| Formula | Case | Theory | Remark | Hf 4f7/2 core ionization energy (relative to the vacuum level of the surface with no adsorbate, calibrated using one experimental peak) [eV] |
|---|---|---|---|---|
| amorphous HfO2 surface at a coverage of 6.7 F atoms per nm² | surface Hf atom (bonded to 5 O and F, and to Cl of the adsorbate; 3.3 Å below the adsorbate-free surface's top heavy atom) beside intact adsorbed BCl3, coverage 0.84 per nm² | HSE06 ΔSCF on r2SCAN+rVV10 geometries | its lab check passed, but had no case like this; one small patch, and a learned potential made the glass; the surface is metastable, as it has a lower form; its calibration, in a metal, may not carry over; less sure for a transition metal in a compound | 22.76 |